First-principles data

According to r2SCAN, the (100) surface of Tl2Cu(SeO4)2·6H2O in P21/c (ending in 2 O over Tl) has an isotropic part of the surface stress tensor (positive for tension) of 0.1 N/m.